Simulation summary

Q: What does r2SCAN with HSE06 band edges give for a Ge-on-Er antisite defect in erbium pyrogermanate (Er2Ge2O7) (remark: further charges may be stable)?
A: The emission linewidth at 300 K for hole capture by the -1 charge state is 0.69 eV.

Q: What does DFT-r2SCAN give for the C–Zr complex (C_O–Zr_Ga) in beta-Ga2O3 in C2/m, monoclinic (remark: C_O–Zr_Ga(+4) has rearranged away from the named sites; C_O–Zr_Ga(+4) may not be converged)?
A: The binding energy of the complex ((C_O-Zr_Ga)⁺⁴ from C_O⁺³ + Zr_Ga⁺¹, positive = bound) is -1.02 eV.

Q: What does DFT-HSE06 give for the (001) surface plane of Sr2MnWO6 in P21/c, monoclinic (2 O termination above MnW, from the bulk band edges)?
A: The E_vac − E_VBM is 5.8 eV.

Task: estimate the r2SCAN+rVV10 with HSE06 band edges result for a substitutional Br impurity at the S site (Br_S) in BS2 in P21/c, monoclinic (reduced coordinates (0.24, 0.03, 0.27), position 4e).
Answer: ZPL energy for hole capture by the -1 charge state 1.67 eV, lattice relaxation energy for hole capture by the -1 charge state 0.16 eV, average phonon energy ⟨ħω⟩ for hole trapping at a defect of charge -1 68 meV, classical energy barrier for hole capture by multiphonon emission at charge -1 3.46 eV, photoluminescence peak energy for radiative recombination of a valence-band hole with the defect in charge state -1 1.51 eV and emission linewidth at 300 K for hole capture by the -1 charge state 0.27 eV

Task: estimate the DFT-HSE06 result for the Pt–Sb complex (Pt_Si–Sb_Si) in Si (remark: shallow levels aren't counted).
Answer: highest stable charge state 1 e and min. stable charge state -1 e

Task: estimate the DFT-r2SCAN result for the (0001) surface plane of NiCoAsO6 in P-31c, trigonal (3 O termination above CoAs).
Answer: E_vac − EF 8.4 eV

Task: estimate the r2SCAN+rVV10 with HSE06 band edges result for a Se antisite on the In site (Se_In) in InAsSe3 in C2/m, monoclinic (growth conditions giving the lowest defect formation energy).
Answer: formation energy at the VBM for charge state +1 0.27 eV, formation energy at the VBM for charge state 0 0.34 eV and formation energy at the VBM for charge state -1 0.70 eV

Task: estimate the r2SCAN with HSE06 band edges result for a vacant N site (Vac_N) in Zn2GaO2N in Cmc21, orthorhombic (remark: further charges may be stable).
Answer: (+3/+1) charge transition level above the VBM 0.64 eV and (+3/+1) charge transition level below the CBM 2.00 eV

Q: What does DFT-HSE06 give for interstitial Se (Se_i) in Y2MgSe4 spinel?
A: The (+2/+1) charge transition level above the VBM is 0.10 eV, the (+2/+1) charge transition level below the CBM is 2.07 eV, the (+1/0) charge transition level above the VBM is 0.38 eV and the (+1/0) charge transition level below the CBM is 1.79 eV.

Task: estimate the r2SCAN with HSE06 band edges result for a vacant Zn site (Vac_Zn) in ZnGaAsS in R3m, rhombohedral (remark: further charges may be stable).
Answer: ZPL (e⁻ capture at q = -1) 1.24 eV, lattice relaxation energy for electron capture by the -1 charge state 0.61 eV, avg. phonon energy (e⁻ capture at q = -1) 21 meV, S (Huang–Rhys, lower bound) for e⁻ capture at q = -1 28.8, classical electron capture barrier for charge state -1 0.16 eV and emission maximum assuming radiative electron capture by a center of charge -1 0.63 eV

Task: estimate the r2SCAN with HSE06 band edges result for interstitial Nb in NbSbO4 in Pna21 (remark: further charges may be stable).
Answer: no. of unpaired electrons for defect charge +5 0.00, no. of unpaired electrons for defect charge 0 1 and no. of unpaired electrons for defect charge -1 0.00

Q: What does r2SCAN+U give for the (11-1) surface plane of RbMnF4·H2O in C2/c, monoclinic (H termination above Rb)?
A: The direction-averaged surface stress (tensile positive) is 0.2 N/m.

Task: estimate the r2SCAN+rVV10 result for CuAsBrCl6 in P1, triclinic.
Answer: E_exf per unit area 11.6 meV Å⁻², E_exf 55 meV/atom, electrostatic potential step across the monolayer 0.59 eV and monolayer thickness excluding van der Waals radii 3.15 Å

Q: What does DFT-r2SCAN give for the (010) surface plane of CuSO4 in Pnma, orthorhombic (half a layer of Cu termination above O, from the bulk band edges)?
A: The E_vac − E_VBM is 7.7 eV.

Q: What does DFT-r2SCAN give for the (100) surface of tetragonal zircon BiVO4 in I41/amd (ending in O over BiVO2)?
A: The outward displacement of the outermost O atoms relative to the slab centre is -0.07 Å.

Q: What does DFT-HSE06 give for the Ca–N complex (Ca_Hf–N_O) in baddeleyite-type HfO2 (remark: the host may rearrange around Ca_Hf(0); the host may rearrange around N_O(+3))?
A: The binding energy of the complex ((Ca_Hf-N_O)⁺³ from Ca_Hf⁰ + N_O⁺³, positive = bound) is 2.47 eV.

Task: estimate the r2SCAN with HSE06 band edges result for a vacant S site (Vac_S) in TlAlGeS3 in P21/m, monoclinic (reduced coordinates (0.64, 0.25, 0.4), position 2e) (remark: further charges may be stable).
Answer: FWHM at 300 K of the luminescence from electron capture by a centre of charge +1 0.30 eV

Task: estimate the DFT-r2SCAN result for the (001) surface plane of ScMg3Au2 in Pmc21, orthorhombic (Mg termination above Sc).
Answer: E_vac − EF 3.2 eV

Q: What does r2SCAN+rVV10 give for CsDyS4 in P4/nbm?
A: The formation energy is -1.5 eV atom⁻¹.

Q: What does DFT-HSE06 give for the (10-10) surface plane of CdI2-type CoBr2 (Br termination above Co, from the bulk band edges)?
A: The E_vac − E_VBM is 7.8 eV.

Task: estimate the DFT-r2SCAN result for the (100) surface of NaSrBO3 in P21/c (ending in O over O and NaSrB, from the bulk band edges).
Answer: E_vac − E_CBM 1.0 eV

Q: What does DFT-r2SCAN give for a substitutionally disordered alloy of ZnGa1.5Al0.5O4 in Fd-3m, cubic?
A: The formation energy is -2.2 eV atom⁻¹.

Q: What does DFT-r2SCAN give for the (110) surface plane of HoCu4In in F-43m, cubic (half a layer of Cu termination above HoCu2In)?
A: The direction-averaged surface stress (tensile positive) is 1.4 N/m.

Q: What does r2SCAN with HSE06 band edges give for a substitutional vanadium impurity at the Ga site in WZ GaAs?
A: The emission linewidth at 300 K for hole capture by the -1 charge state is 0.20 eV.